Computed values

[SevenNet-l3i5 (machine-learned potential)] Al3GaAs4 (space group P2/m, monoclinic), biaxially strained by +2% in the (100) plane, cell otherwise fixed: strain energy per atom = 6.575 meV atom⁻¹, mean in-plane normal stress in the tension-positive convention = 2.674 GPa
[r²SCAN] MoWO5 (space group Amm2, orthorhombic), ε_biax = +3.6% in the (001) plane (remark: doubtful): strain energy per atom = 52.12 meV atom⁻¹
[SevenNet-0 (machine-learned potential)] alpha-PbF2 (space group Pnma, orthorhombic), ε_biax = -0.5% in the (010) plane: strain energy per atom = 0.170 meV atom⁻¹, mean in-plane normal stress in the tension-positive convention = -0.338 GPa
[EAM (force field)] B2 MoW (space group Pm-3m, cubic), uniaxial strain ε = -3% along [111]: strain energy per atom = 17.30 meV atom⁻¹, uniaxial stress (+ tensile, − compressive) = -12.08 GPa
[non-SCC DFTB (tight binding)] willemite-II Si3N4, +1.12% [001]/[110] shear strain: strain energy per atom = 0.695 meV atom⁻¹, shear stress τ = 2.091 GPa
[GGA-PBE] PbSn2In3Li2 (space group Pmmm, orthorhombic), biaxially strained by +1.5% in the (001) plane, cell otherwise fixed (remark: doubtful): strain energy per atom = 2.643 meV atom⁻¹
[PET-OMat-S (machine-learned potential)] Pd5In3 (space group Pbam), +0.5% biaxial strain in the (010) plane: strain energy per atom = 0.499 meV atom⁻¹, mean in-plane normal stress in the tension-positive convention = 0.911 GPa
[SevenNet-l3i5 (machine-learned potential)] Al3Ga2InP6 (space group Cm, monoclinic), uniaxial strain ε = +1.6% along [001]: strain energy per atom = 1.228 meV atom⁻¹, uniaxial stress (+ tensile, − compressive) = 1.156 GPa